mono-H-terminated Ge(111), one H per top-layer Ge, etch step (*Ge)2GeI2 → the surface without it + GeI2(g) (GeI2 leaving; once the site has reacted with 1 HI), A = 1.25 nm² per surface cell | r2SCAN+rVV10 | ZPE(separated products) − ZPE(reactants) -0.06 eV
H/Si(100)-(2×1) with H-Si-Si-H dimers, etch step (*Si)2(*SiH)SiH + H2O2(g) → (*Si)(*SiH)SiH(OH) + *Si(OH) (H2O2 breaking the Si-Si back bond; biaxially strained by -2%), 1.14 nm² slab model | r2SCAN+rVV10 | ZPE correction to ΔE_rxn (product relative to separated reactants) 0.07 eV
bixbyite-structure In2O3(111) surface hydroxylated with 3.4 bridge-bonded OH per nm², reaction OH* + phenol → OPh* + H2O (surface group's replacement), lateral cell area of 1.78 nm² | r2SCAN+rVV10 (remark: the product isn't quite the equation's) | ZPE contribution to the overall reaction energy, with reactants and products both at infinite separation -0.09 eV
amorphous Si3N4 surface terminated with 4.3 NH2 and 4.3 NH per nm², etch step (*N)SiF3 + HF(g) + HF(g) → *NH + HF(g) + SiF4(g) (HF breaking the last Si-N back bond, with a second HF as the proton's relay; once the site has reacted with 2 HF; the site also has a dative bond to *NH2), attack on the 1.73 Å bond of Si, initially 1.61, 1.61 and 1.63 Å from its three F neighbours and 1.73 and 2.15 Å from its two N neighbours, 1.16 nm² slab cell | r2SCAN+rVV10 (remark: its edge-sharing tetrahedra may be unusually reactive; one patch of a glass that a learned potential made; one site of one small amorphous model; the surface is metastable, as it has a lower form) | zero-point vibrational energy (ZPVE) correction to the reaction energy, with reactants and products at infinite separation 0.06 eV
α-cristobalite SiO2(101) with 4.9 single silanols per nm², etch step (*O)SiF3 + HCl(g) + H2O(g) → *OH + H2O(g) + SiClF3(g) (HCl breaking the last Si-O back bond, with H2O as the proton's relay; once the site has reacted with 2 HF), 1.63 nm² cell | r2SCAN+rVV10 | zero-point vibrational energy (ZPVE) correction to the reaction energy, with reactants and products at infinite separation 0.12 eV